With r²SCAN+rVV10, we obtain for the band of the Si-O stretch of OH bonded to Si (mixed with the motion of the slab's own bonds; the lower in wavenumber of 2 such; 4 modes per cell) at the reacting site before the step O-H* + Hf(NEtMe)4 → O-Hf(NEtMe)3* + HNEtMe on amorphous SiO2 surface model (OH coverage = 4.1 nm⁻²) (1.5 nm² per periodic cell) (remark: such values missed their lab check in r2SCAN+rVV10; one small patch, and a learned potential made the glass) a harmonic wavenumber (intensity-weighted mean) of 964 cm-1 and a harmonic wavenumber with D in place of H of 918 cm-1.
Calculations on the band of the antisymmetric Mo-F stretch of F bonded to Mo (one mode per cell) at the reacting site after the step O-H* + MoF6 → O-MoF5* + HF on OH-covered monoclinic HfO2(-111) (2.3 terminal OH nm⁻², 2.3 bridging OH nm⁻²) (1.3 nm² per periodic cell) with r²SCAN+rVV10 (remark: such values missed their lab check in r2SCAN+rVV10; other bonds also changed, which the equation doesn't show; the product may have lower forms) yield a harmonic wavenumber of 642 cm-1 and a harmonic wavenumber with D in place of H of 637 cm-1.
With rev-vdW-DF2, we obtain for the band of the bend of SiH bonded to three Si (4 modes per cell) beside the reacting site before the step SiH2Cl2(g) → SiH2Cl* + Cl* (at two bonded surface atoms (bare Si and bare Si)) on otherwise H-terminated Si(110) (1.3 nm² per periodic cell) a harmonic wavenumber (intensity-weighted mean) of 606 cm-1.
Calculations on C on Al's site next to C on Al's site in alpha-Al2O3 (R-3c) (charge +4, Ci symmetry, local vibrational mode: the 2nd highest of 6, shared by the defect's C and C) with HSE06 at r²SCAN's lattice (remark: its lab check passed, but had no case like this) yield a harmonic wavenumber of 1548 cm-1.